Computed values

compound & case & functional & enthalpy of solution of Sc at saturation [eV] & volume change per Sc solute atom [Å³] \\
\hline
AlZr2C MAX phase & Sc at infinite dilution & DFT (r2SCAN) & 0.43 & 0.7 \\